Calculated properties

GdIn7Se20 (P2_1, no. 4), (20-1) surface plane by r2SCAN+rVV10 => E_vac − E_VBM 5.57 eV
HfW2O2Se4 (P-3m1), (0001) surface by r2SCAN+rVV10 => E_vac − E_VBM 5.33 eV
Zn4PS2Br (Pc, no. 7), (010) surface plane by r2SCAN => E_vac − E_VBM 5.89 eV
AsS3 (R-3c, no. 167), (0001) surface plane by r2SCAN+rVV10 => E_vac − E_VBM 5.80 eV